First-principles data

crystal; symmetry; functional; mean atoms-in-molecules (AIM) basin volume for Sc [Å³]; mean atoms-in-molecules (AIM) basin volume for Cu [Å³]; mean atoms-in-molecules (AIM) basin volume for In [Å³]
Sc6Cu2In; No. 71; r2SCAN meta-GGA; 16.0; 27.0; 41.2